Calculated properties

3C-silicon carbide, P–vacancy defect pair (P_Si–V_C), 3C polytype, charge +2, spin 1/2, about C3v symmetry, nucleus: Si with 4 C at 1.88 to 1.91 Å, 6.27 Å from the atom with the most spin, mean of 3 alike
functional: PBEsol on HSE06 geometries
Voronoi atomic spin population ρ: 0.005 electrons

monoclinic HfO2 in P21/c, Sc on Hf's site next to W on Hf's site, charge -1, spin 1, about C1 symmetry, nucleus: W with 7 O at 1.99 to 2.21 Å, part of the defect and with the most spin
functional: DD-PBE0 on HSE06 geometries
Voronoi atomic spin population ρ: 1.500 electrons